{"compound": "KRbS₃", "space_group": "Cmc2₁", "system": "ε_[001] = -1.5%, uniaxial", "method": "PET-OMat-S (machine-learned potential)", "average volume per atom [Å³ per atom]": 29.9}